r2SCAN with HSE06 band edges predicts that NiSb on AlGaAs₂(001) (remark: this method failed a lab check: a barrier's change between two contacts on one III–V crystal; this method failed a lab check: a barrier's change between two nitrides or other such compounds on Si or Ge) has a φBn of 1.13 eV and a φBp of 0.61 eV.

r2SCAN+rVV10 with HSE06 band edges gives hexagonal MoTe₂(0001)/orthorhombic InBr(111) a VBO (MoTe₂ relative to InBr) of -0.57 eV and a CBO (MoTe₂ relative to InBr) of -0.67 eV.

r2SCAN+rVV10 with HSE06 band edges predicts that hexagonal PtSb(10-11)/tetragonal InGaSb₂(001) [zincblende (100)] (remark: this method failed a lab check: a barrier's change between two metals on one substrate) has a φBn of -0.02 eV and a φBp of 0.13 eV.

r2SCAN+rVV10 gives the tetragonal TiAl(001)/orthorhombic BiInO₃(100) interface (remark: this method failed a lab check: work of separation) an ideal work of separation (W_sep) of 4.38 J/m^2.

r2SCAN predicts that a-SiO₂ with an Ir₃Ag overlayer (remark: a learned potential made the glass) has an effective gate work function φm,eff of 4.181 eV, a work function of the metal surface exposed by separating the interface of 4.201 eV and a rigid work of separation of 0.577 J/m^2.

r2SCAN+rVV10 gives Fm-3m YN(100) on P63/mmc MoSe2(0001) an ideal work of separation (W_sep) of 0.56 J/m^2, a minimum interfacial distance of 3.18 Å and an interfacial dipole energy of -1.01 eV.

r2SCAN+rVV10 predicts that monolayer GaSe on TaC(100) has an unrelaxed W_sep of 0.644 J/m^2, an interfacial separation d_int of 2.921 Å, a work function Φ of the contact of 3.669 eV and a vacuum level change (sheet-covered minus bare surface) of 0.079 eV.

r2SCAN+rVV10 gives Al3Sc(111) on LiF(110) (rock salt structure) an equilibrium interface separation deq of 2.04 Å.